Simulation summary

Crystal, Space group, System, measured, Method, Result
dirhodium trioxide, R-3c, -, "Rh2O3 (III, Pbca): band gap 1.2 eV", HSE06@PBE, theoretical smallest direct gap 2.164 eV
ordered Zr0.75Ti0.25Si, Pm, -, -, PBEsol, density of states within about 0.2 eV of the Fermi level 0.285 states/eV per atom
InBP2, C2/m, -, -, PBE, density of states within about 0.2 eV of the Fermi level 0.245 states/eV per atom
VPtNi, Imm2, -1.2% (010) biaxial strain, -, PBE, longest distance from Ni to its first shell of neighbours 2.695 Å; strain normal to the (010) plane 1.595 %